Simulation summary

## amorphous indium aluminum zinc oxide with In:Al:Zn = 1:1:1
DFT (r2SCAN) results
remark: a learned potential made the glass; not checked against measurements
share of Zn atoms with coordination number 3: 4 %
share of Zn atoms with coordination number 4: 78 %
share of Zn atoms with coordination number 5: 18 %